Formula & Symmetry & System & Method & Remark & Surface energy γ [J m⁻²] \\
\hline
potassium zinc arsenide KZnAs & P$\bar{6}$m2 & (0001)-oriented surface & r2SCAN+rVV10 & may be polar & 0.92 \\
CoHLiO$_5$P(010) slab & P$\bar{1}$ & spin-restricted & r2SCAN+U & - & 1.07 \\